Relaxed structures from a DFT study of the reaction Ca-O + NH3 → Ca-NH2 + H-O of one molecule with one Ca-O bond in amorphous CaMgSi2O6

They can include metastable forms, forms that only their symmetry keeps from distorting, and reference structures, such as a clean host or a free molecule. Many lattices were held, and may come from another functional. Learned potentials proposed many of the starting structures, and made any amorphous part.

A cell of the film after the reaction (11 Ca, 3 H, 11 Mg, 1 N, 66 O and 22 Si atoms), relaxed in r2SCAN+rVV10:
114
Lattice="11.088 0.1315 -0.0859 0.1292 11.3182 0.2728 -0.0881 0.2735 10.9862" pbc="T T T"
Ca 3.634 3.926 0.133
O 2.623 0.319 0.182
Ca 7.228 5.226 0.177
Si 8.66 8.965 0.184
O 0.104 6.723 0.38
O 8.672 7.395 0.682
O 1.934 8.961 0.746
O 5.306 10.558 0.658
O 4.894 7.956 0.759
O 9.351 4.961 0.893
Mg 1.909 6.387 1.071
O 6.822 2.693 1.174
O 1.609 4.433 1.188
O 9.134 10.002 1.231
Si 9.945 6.447 1.255
Mg 4.004 0.875 1.4
O 5.462 5.175 1.637
Si 5.123 9.261 1.723
O 3.048 2.51 2.225
Si 2.264 8.915 2.404
O 3.704 9.68 2.407
Si 1.757 3.477 2.496
O 5.51 0.871 2.646
O 0.365 2.54 2.649
Si 6.519 2.107 2.707
O 2.244 7.338 2.709
O 10.346 6.387 2.801
O 6.234 9.176 2.803
Ca 9.357 3.934 2.947
H 7.806 7.686 3.011
Si 5.651 4.865 3.184
O 1.209 9.738 3.247
Ca 10.012 9.924 3.212
O 7.988 2.071 3.345
O 5.539 3.25 3.448
O 7.286 4.976 3.717
O 1.749 4.444 3.797
H 9.095 7.396 3.933
N 8.21 7.902 3.922
O 10.554 0.534 4.099
Si 0.217 1.833 4.162
Ca 4.033 1.579 4.343
O 4.801 5.722 4.255
Ca 0.91 6.649 4.412
H 7.197 4.383 4.525
Mg 7.015 9.426 4.525
O 10.214 2.926 4.81
Mg 8.664 1.073 4.898
O 1.664 1.74 4.862
O 3.616 10.76 4.986
O 3.913 8.053 5.114
O 10.802 8.776 5.216
O 8.624 10.401 5.207
Ca 1.356 10.524 5.377
O 6.473 1.306 5.49
Mg 2.218 3.825 5.532
Si 4.245 6.501 5.594
Ca 7.681 6.346 5.677
Si 4.164 9.511 5.792
O 3.94 3.118 5.989
O 2.801 5.875 6.062
Si 9.508 9.27 6.059
O 6.759 4.134 6.236
O 5.731 9.659 6.217
O 9.659 5.43 6.334
Si 6.865 2.555 6.466
Mg 10.099 3.498 6.615
O 5.444 6.608 6.706
O 8.499 8.214 6.717
O 8.402 2.178 6.909
O 1.076 3.546 7.111
O 3.101 9.559 7.09
O 10.226 10.143 7.332
Mg 6.186 11.321 7.268
Si 4.301 3.024 7.531
O 5.722 2.179 7.684
Si 9.427 5.588 7.95
Mg 6.084 5.24 8.149
Ca 6.694 8.255 8.131
O 7.675 10.477 8.136
O 3.089 2.04 8.188
Ca 2.136 5.811 8.297
O 7.914 6.099 8.3
Si 1.598 2.773 8.427
O 4.301 4.383 8.381
O 9.608 4.034 8.494
Si 9.197 10.469 8.543
Si 2.801 9.083 8.603
O 10.686 6.293 8.688
O 1.592 8.058 8.696
O 0.645 1.541 8.845
O 9.41 0.603 8.907
Mg 8.483 2.528 8.999
O 5.296 11.041 9.074
O 4.178 8.426 9.17
Mg 3.672 0.744 9.546
Mg 10.991 7.972 9.504
O 2.44 10.445 9.457
O 1.789 3.859 9.591
O 6.897 3.593 9.716
O 9.484 9.282 9.714
O 5.74 6.565 9.796
Si 10.611 1.185 9.858
O 6.986 1.007 10.265
Si 4.48 7.365 10.413
Si 6.255 10.919 10.364
Ca 10.861 4.458 10.466
O 7.088 9.517 10.505
O 9.916 2.387 10.601
O 3.164 6.434 10.608
O 4.673 2.193 10.69
Si 6.278 2.448 10.684
O 0.248 11.074 10.948
Si 1.798 10.661 10.979

A cell of the film after the gas was taken out (11 Ca, 11 Mg, 66 O and 22 Si atoms), relaxed in r2SCAN+rVV10:
110
Lattice="11.088 0.1315 -0.0859 0.1292 11.3182 0.2728 -0.0881 0.2735 10.9862" pbc="T T T"
Ca 3.626 3.922 0.143
O 2.689 0.258 0.295
O 0.109 6.62 0.32
O 8.663 7.371 0.559
Ca 7.074 5.569 0.812
O 2.027 8.921 0.846
O 5.147 7.803 0.851
O 5.448 10.434 0.883
O 9.425 4.999 1.106
Mg 1.927 6.325 1.07
O 6.855 2.68 1.238
O 1.56 4.378 1.187
O 9.139 9.975 1.186
Si 9.944 6.545 1.292
Mg 4.001 0.936 1.474
O 4.989 4.947 1.663
Ca 9.294 2.83 1.828
Si 5.325 9.084 1.885
O 3.035 2.512 2.314
Si 1.716 3.452 2.515
Si 2.401 8.756 2.499
O 0.378 2.427 2.631
O 3.89 9.387 2.571
O 5.43 0.886 2.734
O 10.272 7.14 2.723
O 2.264 7.182 2.745
Si 6.488 2.075 2.789
O 6.461 8.919 2.97
Ca 10.215 9.72 3.064
O 7.981 1.763 3.237
Si 5.574 4.883 3.168
O 7.088 5.462 3.156
O 1.379 9.629 3.329
O 5.699 3.276 3.595
O 1.604 4.405 3.82
O 10.639 0.397 3.946
Si 0.198 1.744 4.161
O 4.726 5.65 4.336
Ca 3.994 1.596 4.415
Ca 0.753 6.58 4.397
Mg 8.716 1.016 4.838
O 10.086 2.661 4.826
Mg 6.938 9.429 4.75
O 1.632 1.71 4.891
O 8.668 10.344 4.968
O 3.59 10.754 5.047
O 3.871 8.043 5.197
O 10.761 8.659 5.161
Ca 7.585 5.924 5.374
Ca 1.35 10.474 5.389
O 6.505 1.276 5.536
Mg 2.158 3.827 5.553
Si 4.182 6.463 5.641
Si 9.414 9.173 5.868
Si 4.11 9.504 5.867
O 3.882 3.135 6.048
O 8.14 8.158 6.016
O 2.724 5.852 6.094
O 9.66 5.38 6.222
O 5.663 9.688 6.313
Si 6.85 2.514 6.542
O 6.703 4.098 6.475
Mg 10.05 3.446 6.553
O 5.361 6.563 6.768
O 8.375 2.142 7.019
O 0.988 3.447 7.09
O 3.098 9.575 7.193
O 10.069 9.919 7.242
Mg 6.11 11.342 7.397
Si 4.28 3.024 7.579
O 5.645 2.078 7.711
Si 9.426 5.613 7.826
Ca 6.649 8.137 7.978
O 7.655 10.394 8.048
O 7.947 6.211 8.116
O 3.043 2.063 8.25
Mg 6.173 5.171 8.278
Ca 2.264 5.849 8.328
Si 1.543 2.792 8.444
O 9.592 4.087 8.469
O 4.322 4.356 8.466
O 10.685 6.348 8.543
Si 9.161 10.408 8.499
Si 2.843 9.085 8.711
O 1.644 8.051 8.783
O 9.465 0.513 8.896
O 0.641 1.558 8.974
Mg 8.484 2.58 8.992
O 5.266 11.049 9.238
O 4.237 8.445 9.277
Mg 11.005 7.948 9.482
Mg 3.638 0.785 9.603
O 1.726 3.937 9.551
O 2.428 10.44 9.552
O 6.915 3.563 9.744
O 9.506 9.254 9.674
Si 10.596 1.133 9.914
O 5.812 6.495 9.873
O 6.989 0.987 10.366
Ca 10.838 4.692 10.372
Si 4.563 7.322 10.467
O 7.114 9.522 10.452
Si 6.245 10.898 10.505
O 3.199 6.455 10.625
O 9.851 2.346 10.657
Si 6.288 2.454 10.73
O 4.685 2.174 10.772
Si 8.578 9.221 11.113
Si 1.833 10.624 11.097
O 0.284 11.088 11.085

A cell of the film after the reaction (11 Ca, 3 H, 11 Mg, 1 N, 66 O and 22 Si atoms), relaxed in r2SCAN+rVV10:
114
Lattice="11.6196 -0.3585 -0.2594 -0.3562 11.3331 -0.1725 -0.2551 -0.1723 10.9692" pbc="T T T"
O 8.718 7.292 -0.274
Mg 8.073 2.22 -0.177
Si 3.287 5.191 -0.059
Mg 4.165 7.964 -0.056
O 10.879 9.007 -0.106
Ca 4.415 0.196 0.137
O 11.132 6.46 0.114
Si 7.446 10.366 0.053
N 6.059 2.016 0.391
O 2.401 6.423 0.407
Si 10.144 7.717 0.521
O 2.774 9.355 0.574
O 5.963 10.582 0.597
H 5.876 2.971 0.689
Ca 10.649 -0.296 0.79
Si 1.588 2.783 0.758
O 4.539 5.008 0.965
O 8.43 9.802 1.187
O 2.641 1.677 1.432
O 8.951 4.71 1.453
Mg 0.866 6.338 1.669
H 3.394 2.219 1.812
O 0.983 3.839 1.825
O 8.233 2.179 1.998
Mg 6.739 0.842 2.107
O 9.811 7.632 2.107
O 4.177 7.979 2.112
Si 2.719 8.852 2.134
O 6.547 4.122 2.432
Si 5.045 4.571 2.432
Si 8.171 3.721 2.474
O 1.507 7.899 2.597
Mg 8.163 8.607 2.63
O 6.693 7.472 2.813
O 0.342 0.604 2.888
O 4.928 0.864 2.859
O 4.078 3.347 2.901
Mg 9.562 5.875 3.022
Mg 2.244 0.395 3.107
Si 5.2 7.342 3.241
O 2.787 10.06 3.203
Si 0.3 4.069 3.322
O -0.141 5.612 3.256
O 10.912 2.519 3.381
O 4.786 5.764 3.522
O 6.777 10.92 3.536
O 9.689 0.295 3.94
Si 11.154 0.954 3.864
Si 4.509 2.055 3.858
O 8.677 4.261 3.914
O 1.5 3.995 4.422
O 3.117 1.484 4.458
O 8.547 9.27 4.477
Ca 4.65 10.575 4.46
Si 8.077 10.893 4.474
O 4.746 8.12 4.621
Ca 0.566 7.822 4.678
O 9.855 6.908 4.81
O 5.606 2.476 4.936
Si 9.573 8.371 5.447
O 0.354 1.255 5.505
O 10.974 9.121 5.58
Ca 5.691 4.627 5.809
Si 1.47 4.834 5.837
Mg 2.05 2.113 5.886
O 7.257 6.253 5.925
O 1.828 6.381 5.858
Ca 9.111 4.835 5.991
O 8.121 0.13 6.11
Si 4.646 7.872 6.247
Mg 6.699 1.511 6.338
O -0.038 4.607 6.487
O 3.351 8.812 6.61
O 5.109 0.3 6.73
O 2.516 3.934 6.687
O 7.534 3.419 6.781
O 4.494 6.39 6.817
O 6.057 8.518 6.802
O 8.708 8.315 6.873
Si 7.307 7.449 6.952
Ca 0.104 11.124 7.184
O 2.564 0.914 7.368
Si 4.043 0.434 7.934
Mg 2.806 6.169 7.856
O 5.338 3.777 7.953
O 10.001 4.978 8.142
Si 2.737 9.087 8.131
Si -0.136 4.829 8.155
O 1.169 9.359 8.187
Ca 8.384 -0.245 8.328
Si 6.86 3.198 8.259
O 10.582 0.491 8.546
O 7.09 1.61 8.479
O 7.179 6.811 8.47
Ca 3.18 3.114 8.613
O 1.029 5.818 8.64
O 3.605 10.351 8.655
O 0.149 3.3 8.778
O 3.076 7.808 9.059
O 4.266 1.378 9.216
Mg 5.648 5.348 9.245
Si 10.85 1.856 9.354
O 3.69 5.204 9.461
O 7.208 4.056 9.605
O 7.164 9.188 9.679
Si 7.115 7.578 9.926
Ca 0.753 7.863 9.967
O 9.632 2.561 10.093
Ca 9.222 4.824 10.263
H 5.473 1.832 10.39
O 5.712 7.036 10.487
O 8.354 0.137 10.616
O 2.265 3.553 10.789
O 0.284 1.731 10.891

A cell of the film with the gas or its products, at a minimum along the reaction's path (11 Ca, 3 H, 11 Mg, 1 N, 66 O and 22 Si atoms), relaxed in r2SCAN+rVV10:
114
Lattice="11.6196 -0.3585 -0.2594 -0.3562 11.3331 -0.1725 -0.2551 -0.1723 10.9692" pbc="T T T"
Si 3.131 5.043 -0.119
Mg 4.045 7.722 -0.092
O 10.792 8.927 -0.11
O 11.08 6.383 0.05
Si 7.493 10.401 0.019
Ca 4.278 0.137 0.283
O 2.284 6.328 0.289
Si 10.052 7.603 0.421
O 2.714 9.175 0.495
O 6.084 10.992 0.472
Ca 10.734 -0.336 0.764
Si 1.599 2.532 0.753
O 4.33 4.937 0.96
O 2.572 1.39 1.276
O 8.922 4.645 1.322
O 8.347 9.865 1.268
Mg 0.829 6.295 1.625
O 8.01 2.14 1.653
O 0.925 3.61 1.795
O 9.627 7.481 1.985
O 4.235 7.941 2.028
O 6.426 4.068 2.12
Si 2.746 8.755 2.079
Si 8.022 3.68 2.246
Mg 6.929 0.635 2.312
Si 4.942 4.521 2.381
O 5.054 0.905 2.631
O 1.643 7.721 2.63
Mg 8.144 8.591 2.667
H 0.365 9.825 2.712
O 0.344 0.795 2.848
H 10.702 8.522 2.754
Mg 9.506 5.739 2.949
O 6.7 7.477 2.91
Mg 2.272 0.447 2.954
O 2.819 10.066 3.018
O 4.056 3.365 3.066
O -0.173 5.521 3.164
Si 5.185 7.311 3.22
Si 0.305 3.987 3.262
O 10.833 2.57 3.531
O 4.813 5.734 3.47
N -0.218 9.489 3.467
H 10.914 9.912 3.624
Si 4.583 1.978 3.732
O 8.475 4.121 3.744
O 6.803 10.777 3.68
Si 11.166 1.002 3.89
O 9.71 0.268 3.961
O 1.544 3.924 4.316
O 3.288 1.25 4.427
O 8.694 9.203 4.524
Ca 4.516 10.577 4.526
O 4.609 8.081 4.564
Si 8.159 10.792 4.553
O 5.715 2.275 4.836
O 9.818 6.776 4.768
Ca 0.633 7.686 4.782
O 0.429 1.152 5.487
Si 9.576 8.179 5.547
Ca 5.574 4.455 5.791
Si 1.528 4.656 5.778
Mg 2.204 1.887 5.867
Ca 9.045 4.61 5.863
O 7.199 6.02 5.945
O 1.91 6.197 5.867
O 10.959 8.85 5.935
O 8.218 0.073 6.163
Si 4.578 7.787 6.186
Mg 6.746 1.395 6.299
O -0.003 4.481 6.391
O 2.562 3.718 6.607
O 3.335 8.781 6.611
O 4.456 6.302 6.748
O 6.025 8.388 6.687
O 5.206 0.243 6.849
O 7.49 3.232 6.81
Si 7.202 7.256 6.923
O 8.604 8.105 6.889
Ca 0.16 11.027 7.214
O 2.693 0.814 7.46
Mg 2.781 6.07 7.815
O 5.291 3.633 7.957
Si -0.149 4.731 8.046
O 9.967 4.851 7.991
Si 4.174 0.361 8.092
Ca 8.099 10.92 8.123
Si 2.799 9.034 8.174
Si 6.798 3.049 8.285
O 1.251 9.371 8.292
O 10.591 0.432 8.417
O 6.987 6.714 8.468
O 7.118 1.491 8.631
Ca 3.117 2.941 8.628
O 0.973 5.759 8.557
O 0.181 3.216 8.676
O 3.733 10.238 8.735
O 3.092 7.684 9.005
Si 10.871 1.781 9.254
Mg 5.577 5.191 9.31
O 4.351 1.303 9.402
O 3.608 5.066 9.427
O 7.135 3.897 9.651
O 7.041 9.122 9.749
O 9.642 2.536 9.925
Si 6.994 7.498 9.917
Ca 0.728 7.776 9.9
Ca 9.198 4.746 10.126
O 8.563 0.022 10.515
Mg 7.905 1.915 10.548
O 5.645 6.906 10.546
O 8.406 7.04 10.559
O 2.153 3.408 10.739
O 0.203 1.626 10.811

A cell of the film with the gas or its products, at a minimum along the reaction's path (11 Ca, 3 H, 11 Mg, 1 N, 66 O and 22 Si atoms), relaxed in r2SCAN+rVV10:
114
Lattice="11.6196 -0.3585 -0.2594 -0.3562 11.3331 -0.1725 -0.2551 -0.1723 10.9692" pbc="T T T"
Si 3.135 5.057 -0.134
Mg 4.048 7.741 -0.089
O 10.838 8.921 -0.065
O 11.082 6.371 0.05
Si 7.498 10.4 0.028
Ca 4.287 0.145 0.255
O 2.288 6.338 0.284
Si 10.079 7.601 0.464
O 2.714 9.187 0.503
O 6.085 10.986 0.478
Ca 10.745 -0.322 0.713
Si 1.594 2.548 0.733
O 4.337 4.946 0.941
O 2.576 1.404 1.234
O 8.911 4.65 1.319
O 8.357 9.859 1.272
O 8 2.143 1.646
Mg 0.829 6.266 1.617
O 0.922 3.62 1.786
O 9.694 7.488 2.028
O 4.232 7.958 2.037
O 6.418 4.069 2.125
Si 2.733 8.754 2.084
Si 8.014 3.679 2.242
Mg 6.913 0.643 2.311
Si 4.936 4.532 2.371
O 5.032 0.916 2.6
O 1.635 7.706 2.617
H 0.027 9.427 2.562
Mg 8.185 8.554 2.653
O 0.338 0.788 2.795
Mg 2.274 0.447 2.89
Mg 9.491 5.738 2.945
O 6.707 7.478 2.892
O 4.034 3.378 3.042
O 2.782 10.058 3.037
O -0.179 5.506 3.181
Si 5.194 7.322 3.217
Si 0.293 3.964 3.262
H 10.541 9.563 3.426
O 10.825 2.537 3.516
O 4.81 5.745 3.46
N -0.156 9.518 3.559
Si 4.559 1.987 3.704
O 8.473 4.114 3.74
O 6.771 10.813 3.701
O 9.701 0.231 3.919
Si 11.159 0.959 3.85
H 0.489 10.201 3.948
O 1.529 3.893 4.317
O 3.264 1.251 4.39
O 8.666 9.198 4.521
Ca 4.486 10.581 4.526
Si 8.145 10.793 4.544
O 4.636 8.092 4.57
Ca 0.509 7.54 4.696
O 5.688 2.286 4.811
O 9.764 6.754 4.788
O 0.429 1.096 5.442
Si 9.553 8.173 5.548
Mg 2.186 1.876 5.84
Ca 5.544 4.458 5.791
Si 1.52 4.644 5.771
O 1.897 6.186 5.843
Ca 9.016 4.61 5.864
O 10.944 8.836 5.921
O 7.174 6.019 5.967
O 8.238 0.094 6.153
Si 4.574 7.794 6.19
Mg 6.741 1.401 6.251
O -0.016 4.482 6.38
O 2.553 3.705 6.596
O 3.33 8.787 6.607
O 4.438 6.306 6.743
O 6.012 8.386 6.725
O 5.207 0.253 6.833
O 7.471 3.218 6.802
Si 7.194 7.256 6.945
O 8.59 8.113 6.895
Ca 0.139 11.013 7.208
O 2.686 0.809 7.434
Mg 2.765 6.087 7.805
O 5.278 3.635 7.952
Si -0.162 4.738 8.035
O 9.955 4.858 7.983
Si 4.167 0.367 8.071
Ca 8.066 10.931 8.118
Si 2.79 9.042 8.168
Si 6.781 3.042 8.281
O 1.242 9.38 8.299
O 10.575 0.432 8.417
O 0.963 5.762 8.547
O 7.009 6.71 8.493
O 7.106 1.491 8.647
Ca 3.105 2.947 8.616
O 0.166 3.219 8.658
O 3.729 10.247 8.72
O 3.086 7.695 9.004
Si 10.857 1.79 9.242
Mg 5.575 5.2 9.302
O 4.341 1.31 9.38
O 3.604 5.078 9.41
O 7.125 3.902 9.64
O 7.045 9.124 9.755
O 9.633 2.548 9.918
Si 7.006 7.501 9.941
Ca 0.728 7.778 9.907
Ca 9.182 4.763 10.118
O 8.558 0.024 10.515
Mg 7.9 1.92 10.545
O 5.647 6.914 10.554
O 8.417 7.063 10.602
O 2.143 3.429 10.724
O 0.197 1.642 10.793

A cell of the film with the gas or its products, at a minimum along the reaction's path (11 Ca, 3 H, 11 Mg, 1 N, 66 O and 22 Si atoms), relaxed in r2SCAN+rVV10:
114
Lattice="11.6196 -0.3585 -0.2594 -0.3562 11.3331 -0.1725 -0.2551 -0.1723 10.9692" pbc="T T T"
O 8.6 7.267 -0.278
O 10.783 8.942 -0.169
O 2.49 3.49 -0.087
Si 3.108 5.01 -0.076
Mg 4.074 7.683 -0.057
Si 7.565 10.44 0.002
O 11.03 6.414 0.06
O 2.211 6.284 0.269
Ca 4.254 0.133 0.361
O 6.128 11.005 0.412
Si 10.044 7.661 0.45
O 2.86 9.156 0.665
Ca 10.474 10.975 0.719
Si 1.578 2.444 0.852
O 4.306 5.061 1.016
O 8.653 4.543 1.142
O 8.368 9.87 1.27
O 2.412 1.182 1.374
Mg 0.796 6.313 1.64
O 8.065 2.026 1.695
O 0.861 3.545 1.834
O 6.258 3.728 2.028
O 9.67 7.529 2.042
O 4.374 7.782 2.105
Si 7.882 3.576 2.178
Si 2.9 8.626 2.212
Mg 6.88 0.588 2.284
Si 4.861 4.386 2.355
O 4.999 0.805 2.594
Mg 9.319 5.643 2.632
H 0.113 9.032 2.558
O 11.222 5.141 2.705
O 1.788 7.571 2.712
Mg 8.128 8.642 2.684
O 0.185 1.079 2.899
O 3.873 3.255 2.935
O 6.833 7.35 3.028
Mg 1.927 0.057 3.079
N 0.217 9.806 3.207
H 10.887 9.752 3.165
Si 0.232 4.058 3.254
Si 5.307 7.135 3.299
O 2.975 9.808 3.314
O 4.968 5.533 3.524
Si 4.392 1.868 3.638
O 8.313 4.17 3.63
O 6.804 10.721 3.635
H 10.295 7.323 3.659
O 10.785 2.768 3.779
Si 11.09 1.161 4.002
O 9.605 0.486 4.098
O 1.53 4.239 4.221
O 3.127 1.125 4.354
O 8.779 9.335 4.494
O 10.006 7.021 4.564
Ca 4.607 10.561 4.602
Si 8.114 10.873 4.565
O 4.679 7.823 4.663
O 5.513 2.224 4.769
Ca 1.323 8.353 4.866
Si 9.757 8.402 5.467
O 0.387 1.262 5.569
Ca 5.61 4.419 5.722
Si 1.551 4.823 5.736
Mg 2.206 1.934 5.837
Ca 9.086 4.402 5.762
O 11.131 9.069 5.818
O 7.341 5.971 5.929
O 2.001 6.348 5.927
O 8.027 0.059 6.174
Mg 6.597 1.435 6.237
Si 4.724 7.716 6.297
O 0.028 4.615 6.363
O 2.541 3.796 6.535
O 6.199 8.356 6.637
O 3.47 8.742 6.659
O 7.438 3.162 6.75
O 8.829 8.075 6.764
O 5.188 0.259 6.923
Si 7.417 7.247 6.858
O 4.611 6.292 7.045
Ca 0.183 11.183 7.289
O 2.683 0.868 7.459
O 5.21 3.548 7.832
O 9.92 4.84 7.894
Mg 2.736 6.112 7.874
Si -0.163 4.806 8.013
Si 4.139 0.403 8.148
Si 2.821 9.04 8.193
O 1.267 9.367 8.193
Ca 8.426 -0.228 8.326
Si 6.745 3.106 8.264
O 10.553 0.591 8.36
O 7.245 6.811 8.421
Ca 3.045 2.966 8.621
O 0.901 5.875 8.555
O 0.22 3.316 8.688
O 7.12 1.619 8.803
O 3.701 10.267 8.768
Mg 5.471 5.381 8.953
O 3.053 7.71 9.067
Si 10.886 1.884 9.269
O 7.054 4.194 9.418
O 3.553 5.041 9.446
O 4.273 1.334 9.459
O 7.14 9.193 9.7
O 9.667 2.662 9.937
Si 7.042 7.568 9.857
Ca 0.698 7.786 9.901
Ca 9.108 4.856 10.012
O 5.624 7.002 10.33
O 8.673 0.055 10.55
Mg 8.013 1.922 10.625
O 0.205 1.647 10.785

A cell of the film after the reaction (11 Ca, 3 H, 11 Mg, 1 N, 66 O and 22 Si atoms), relaxed in r2SCAN+rVV10:
114
Lattice="11.6196 -0.3585 -0.2594 -0.3562 11.3331 -0.1725 -0.2551 -0.1723 10.9692" pbc="T T T"
O 10.788 8.923 -0.273
Mg 4.072 7.706 -0.152
O 2.468 3.538 -0.107
Si 3.114 5.04 -0.092
O 11.104 6.396 0.021
Si 7.573 10.456 0.023
Ca 4.285 0.196 0.349
O 2.256 6.336 0.256
Si 10.101 7.637 0.396
O 6.164 11.101 0.414
O 2.843 9.194 0.5
Ca 10.523 10.909 0.757
Si 1.576 2.494 0.858
O 4.348 5.064 0.959
O 8.882 4.69 1.283
O 8.367 9.914 1.306
O 2.48 1.283 1.372
Mg 0.84 6.346 1.639
O 8.087 2.173 1.664
O 0.873 3.651 1.81
O 6.383 3.983 2.019
O 9.788 7.569 1.986
O 4.375 7.891 1.985
Si 2.9 8.738 2.067
Si 7.994 3.72 2.211
Mg 6.94 0.707 2.281
Si 4.937 4.517 2.347
O 5.063 0.959 2.568
O 1.8 7.697 2.621
Mg 8.28 8.604 2.654
H 0.058 9.064 2.674
O 0.245 1.217 2.829
Mg 9.511 5.79 2.83
Mg 1.973 0.163 3.03
O 3.976 3.386 2.966
O 6.835 7.48 2.964
O -0.213 5.587 3.126
N 0.208 9.975 3.1
O 3.01 9.975 3.091
Si 5.305 7.29 3.203
Si 0.278 4.07 3.277
H 10.927 9.856 3.258
O 4.949 5.704 3.477
Si 4.456 1.98 3.648
O 8.367 4.235 3.714
O 6.774 10.907 3.695
O 10.758 2.812 3.753
Si 11.102 1.201 3.933
O 9.644 0.472 3.981
O 3.178 1.218 4.329
O 1.558 4.035 4.293
O 4.69 8.051 4.539
O 8.739 9.371 4.476
Ca 4.575 10.653 4.508
Si 8.138 10.935 4.542
O 9.366 6.846 4.703
O 5.556 2.31 4.808
Ca 1.28 8.306 4.765
H 8.399 6.503 5.064
O 0.381 1.262 5.507
Si 9.583 8.318 5.455
Si 1.541 4.798 5.736
O 11.061 8.79 5.691
Mg 2.191 1.999 5.791
Ca 9.2 4.242 5.8
Ca 5.628 4.473 5.773
O 1.908 6.344 5.823
O 7.361 6.123 5.906
O 8.181 0.151 6.176
Mg 6.652 1.428 6.246
Si 4.638 7.792 6.159
O 0.029 4.55 6.38
O 3.36 8.783 6.529
O 2.573 3.861 6.592
O 4.522 6.315 6.744
O 6.068 8.418 6.681
O 5.172 0.288 6.849
O 7.467 3.204 6.791
O 8.67 8.266 6.835
Si 7.297 7.355 6.934
Ca 0.159 11.09 7.141
O 2.655 0.88 7.398
Mg 2.809 6.062 7.792
O 5.287 3.637 7.947
O 9.968 4.823 7.935
Si -0.119 4.774 8.037
Si 4.118 0.408 8.072
Si 2.793 9.041 8.1
O 1.233 9.346 8.131
Ca 8.501 -0.313 8.312
O 10.644 0.518 8.344
Si 6.792 3.057 8.299
O 7.139 6.782 8.445
O 0.976 5.829 8.531
Ca 3.004 2.959 8.633
O 7.126 1.523 8.705
O 0.255 3.276 8.695
O 3.677 10.267 8.669
O 3.101 7.705 8.945
Si 10.925 1.82 9.259
Mg 5.55 5.168 9.336
O 4.269 1.331 9.393
O 3.575 5.051 9.436
O 7.15 3.969 9.611
O 7.095 9.153 9.772
O 9.675 2.587 9.882
Si 7.042 7.528 9.912
Ca 0.724 7.788 9.853
Ca 9.213 4.784 10.09
O 5.662 6.914 10.447
O 8.697 0.033 10.531
Mg 7.992 1.906 10.578
O 8.399 7.045 10.64
O 0.22 1.645 10.813
